Calculated properties

At the non-SCC DFTB (tight binding) level, coesite (silicon(IV) oxide) [#15] (+2.25% (001) biaxial strain) shows a strain energy E_s of 6.707 meV per atom and an avg. in-plane stress (+ = tension) of 4.462 GPa. At the PET-OMat-S (machine-learned potential) level, orthorhombic AgCu3Ni2Sn2 [#25] (uniaxially strained by +1.5% along [100]) shows a strain energy E_s of 0.609 meV per atom and a uniaxial tensile stress (negative in compression) of 0.704 GPa. At the GGA-PBE level, GaI3O9 [P63] (+1.2% biaxial strain in the (0001) plane) shows a strain energy E_s of 0.621 meV per atom and an avg. in-plane stress (+ = tension) of 0.697 GPa. According to PET-OMat-S+D3(BJ) (machine-learned potential), orthorhombic MoS8W3 [#44] (ε_biax = +2% in the (010) plane, all other strains zero) has a strain energy E_s of 11.92 meV per atom and an avg. in-plane stress (+ = tension) of 5.199 GPa. According to vdW-DF2, triclinic vanadium(V) oxide arsenate [#2] (+3% (001) biaxial strain) has a strain energy E_s of 9.874 meV per atom and an avg. in-plane stress (+ = tension) of 3.221 GPa. According to GGA-PBEsol, trigonal Al2GaIn3Sb6 [#156] (-0.5% (11-20) biaxial strain) has a strain energy E_s of 0.531 meV per atom and an avg. in-plane stress (+ = tension) of -0.427 GPa. At the GGA-PBEsol level, tetragonal lead(II) zirconate [#99] (+2.4% (100) biaxial strain) shows a strain energy E_s of 10.86 meV per atom and an avg. in-plane stress (+ = tension) of 4.826 GPa. At the GFN1-xTB (tight binding) level, InGaPAs [P3m1] (+3.6% shear strain between [1-100] and [11-20]) shows a strain energy E_s of 2.673 meV per atom and a shear stress τ of 0.985 GPa. At the GGA-PBE level, orthorhombic Mg3O4Zn [#65] (+2.4% (001) biaxial strain) shows a strain energy E_s of 11.46 meV per atom and an avg. in-plane stress (+ = tension) of 7.576 GPa. At the MACE-MPA-0 (machine-learned potential) level, orthorhombic GeSi9W5 [#42] (-2% (001) biaxial strain) shows a strain energy E_s of 23.00 meV per atom and an avg. in-plane stress (+ = tension) of -13.92 GPa. At the GGA-PBEsol level, tetragonal niobium monophosphide [#109] (+1% (001) biaxial strain) shows a strain energy E_s of 3.956 meV per atom and an avg. in-plane stress (+ = tension) of 4.028 GPa. At the WC level, rhombohedral Al7As2P3Sb2 [#160] (ε_biax = -4.5% in the (0001) plane, all other strains zero) shows a strain energy E_s of 54.62 meV per atom and an avg. in-plane stress (+ = tension) of -8.537 GPa. At the EAM (force field) level, trigonal FeNi4Pt [#156] (ε_biax = +1% in the (0001) plane, all other strains zero) shows a strain energy E_s of 2.749 meV per atom and an avg. in-plane stress (+ = tension) of 3.692 GPa. According to GGA-PBE, SnGeSe2 [R-3m] (+5.4% shear strain between [11-20] and [1-100]) has a strain energy E_s of 8.393 meV per atom and a shear stress τ of 1.936 GPa. According to MACE-MPA-0+D3(BJ) (machine-learned potential), orthorhombic HfO8Zr3 [#38] (+0.75% (001) biaxial strain) has a strain energy E_s of 2.143 meV per atom and an avg. in-plane stress (+ = tension) of 3.958 GPa. At the PET-OMat-S+D3(BJ) (machine-learned potential) level, Ca6As2Cl3Br3 [Pmmm] (-4.5% biaxial strain in the (001) plane) shows a strain energy E_s of 43.47 meV per atom and an avg. in-plane stress (+ = tension) of -6.329 GPa. At the SevenNet-l3i5 (machine-learned potential) level, ZnSiS3 [Cc] (+1.5% uniaxial strain along [001]) shows a strain energy E_s of 0.974 meV per atom and a uniaxial tensile stress (negative in compression) of 0.963 GPa. According to GGA-PBEsol, tetragonal H4K2Mg [#139] (ε_biax = +3.6% in the (001) plane, all other strains zero) has a strain energy E_s of 7.229 meV per atom and an avg. in-plane stress (+ = tension) of 1.930 GPa. According to PET-OMat-S (machine-learned potential), rhombohedral FeLuNiO4 [#160] (-3% (0001) biaxial strain) has a strain energy E_s of 19.06 meV per atom and an avg. in-plane stress (+ = tension) of -8.541 GPa. At the PET-MAD-S 1.6 (machine-learned potential) level, orthorhombic Al5AsP4 [#44] (ε = -3% along [100], all other strain components zero) shows a strain energy E_s of 9.178 meV per atom and a uniaxial tensile stress (negative in compression) of -4.798 GPa. At the SevenNet-l3i5 (machine-learned potential) level, rhombohedral F5LiNa4 [#166] (ε = +1% along [0001], all other strain components zero) shows a strain energy E_s of 0.323 meV per atom and a uniaxial tensile stress (negative in compression) of 0.859 GPa. At the MACE-MPA-0 (machine-learned potential) level, tetragonal AlInP2 [#115] (uniaxially strained by -3% along [001]) shows a strain energy E_s of 4.603 meV per atom and a uniaxial tensile stress (negative in compression) of -1.997 GPa. At the AM05 level, orthorhombic MgO2Zn [#31] (+1.6% (001) biaxial strain) shows a strain energy E_s of 2.875 meV per atom and an avg. in-plane stress (+ = tension) of 2.337 GPa. At the TPSS level, marcasite-type ruthenium diantimonide (-1% (001) biaxial strain) shows a strain energy E_s of 4.602 meV per atom and an avg. in-plane stress (+ = tension) of -3.410 GPa. At the GFN1-xTB (tight binding) level, rhombohedral Co3NiSi8 [#166] (+3% (0001) biaxial strain) shows a strain energy E_s of 16.75 meV per atom and an avg. in-plane stress (+ = tension) of 6.178 GPa. At the GGA-PBEsol level, monoclinic H2KO3PTe [#8] (uniaxially strained by -1.2% along [010]) shows a strain energy E_s of 0.360 meV per atom and a uniaxial tensile stress (negative in compression) of -0.527 GPa. According to MACE-MPA-0 (machine-learned potential), hexagonal dipraseodymium trioxide (+2% (10-10) biaxial strain) has a strain energy E_s of 4.260 meV per atom and an avg. in-plane stress (+ = tension) of 2.050 GPa. According to GGA-PBEsol, orthorhombic AlInPSb [#25] (uniaxially strained by -3% along [001]) has a strain energy E_s of 3.885 meV per atom and a uniaxial tensile stress (negative in compression) of -1.482 GPa. At the GGA-PBEsol level, Cu2GaScO4 [P-3m1] (+5.4% shear strain between [11-20] and [0001]) shows a strain energy E_s of 2.503 meV per atom and a shear stress τ of 1.281 GPa. According to MACE-MPA-0 (machine-learned potential), rhombohedral C5HfNb3W [#160] (+1% (0001) biaxial strain) has a strain energy E_s of 3.588 meV per atom and an avg. in-plane stress (+ = tension) of 4.996 GPa. According to PET-OMat-S (machine-learned potential), monoclinic Al4AsSb3 [#8] (+0.75% (010) biaxial strain) has a strain energy E_s of 1.009 meV per atom and an avg. in-plane stress (+ = tension) of 0.781 GPa. At the GGA-PBEsol level, orthorhombic O10Sb2TaV [#38] (+0.75% (010) biaxial strain) shows a strain energy E_s of 0.973 meV per atom and an avg. in-plane stress (+ = tension) of 1.607 GPa.